DFT results

Formula & Space group & Functional & Remark & Mixing energy relative to TaC and NbC in the Fm$\bar{3}$m structure [meV atom⁻¹] \\
\hline
ordered Ta$_{0.5}$Nb$_{0.5}$C & P4/mmm & r2SCAN & doubtful: it includes the strain energy of another functional's geometry & -3.153 \\